Calculated properties

crystal; space group; case; functional; remark; work function [eV]
(112̄0) hexagonal IrCo₂Ni surface; P6̄m2, no. 187; 5.2 Å thick film; HSE; -; 4.4
Au₃In₂Sn; -; film with its surfaces parallel to the (010) planes, ca. 8 Å thick, in the ordered crystal's own setting, outermost In sites occupied by Bi; r²SCAN; -; 4.2
(101) tetragonal Rh₅Zn₄Si surface; P4/mmm, no. 123; 8.7 Å thick film; GGA-PBEsol; -; 4.3
(100) MnP-type rhodium monoarsenide surface; -; 5.6 Å thick film; WC; -; 5.0
ScTeI; -; P_Te defect in a sheet, substitution level 1/12; LDA; doubtful; 5.8
(100) tetragonal PtAg₃ surface; I4/mmm, no. 139; 8.1 Å thick film; HSE; -; 4.6
(100) monoclinic ZrTaW₂C₄ surface; P2₁/m, no. 11; 11.9 Å thick film; GGA-PBEsol; -; 4.8
(110) tetragonal WIr₂Al surface; P4/mmm, no. 123; 6.0 Å thick film; GGA-PBEsol; -; 4.9
(100) orthorhombic Cu₂GeSeTe₂ surface; Imm2, no. 44; 8.5 Å thick film; HSE; -; 5.3
monoclinic SnSbTe₃; P2₁/m, no. 11; 2D sheet, 1 monolayer; r2SCAN+SOC; -; 4.9
MgScHf; -; (100) film, about 8 Å thick; rev-vdW-DF2; -; 3.5
BaFe2Si2; I4/mmm; (101) surface, 11.4 Å film; r²SCAN; -; 4.0
(010) monoclinic CuIn₃ surface; P2₁/m, no. 11; 15.8 Å thick film; BEEF-vdW; -; 4.2
(001) tetragonal AuAg₄ surface; I4/mmm, no. 139; 10.3 Å thick film; GGA-PBEsol; doubtful; 4.3
Hf₂IrCo₂; -; film with its surfaces parallel to the (100) planes, thickness ≈ 10 Å, indices referred to the ordered cell; HSEsol; doubtful; 3.4
(112̄0) trigonal Fe₃Co₂Ni surface; P3m1, no. 156; 3.7 Å thick film; HISS; "not the ground state; doubtful"; 3.8
Mg3VRh4; P4/mmm; (110) surface, 8.6 Å film; r²SCAN; -; 4.4
Ir₂O₂F₃; -; film with its surfaces parallel to the (001) planes, thickness ≈ 11 Å, indices referred to the ordered cell; r²SCAN; -; 6.3
MnPd4Al5; P4/mmm; (101) surface, 11.8 Å film; GGA-PBEsol; -; 4.4
(101) tetragonal YAuBi₂ surface; P4/nmm, no. 129; 8.3 Å thick film; GGA-PBEsol; -; 4.2
(010) orthorhombic zirconium monogermanide surface; Cmcm, no. 63; 5.0 Å thick film; HSE; doubtful; 3.5
Ca₂Sn₂AsP; -; film with its surfaces parallel to the (110) planes, ca. 12 Å thick, outermost calcium exchanged for yttrium; HSE; -; 3.7
MoNiP; Pnma; (001) surface, 10.4 Å film; vdW-DF2; -; 4.4
(112̄0) rhombohedral Hf₆InN surface; R3̄, no. 148; 8.4 Å thick film; GGA-PBEsol; -; 3.7